DFT results

Task: estimate the PBEsol on HSE06 bands + spin-orbit coupling result for monoclinic ordered Sc0.25Ga0.25Al0.5N (space group Pm) (biaxially strained by -0.5% in the (100) plane).
Answer: directionally averaged electron mobility at 300 K 568.9 cm²/Vs, electron mobility at 300 K averaged over directions in the strained plane 694.9 cm²/Vs and out-of-plane electron mobility at 300 K under in-plane strain 316.9 cm²/Vs

Task: estimate the PBEsol on HSE06 bands + spin-orbit coupling result for tetragonal LiSrN (space group P42/mmc).
Answer: directionally averaged electron mobility at 300 K 294.2 cm²/Vs, μn (⊥ c, T = 300 K) 260.9 cm²/Vs and electron mobility μe in the c direction at 300 K 360.8 cm²/Vs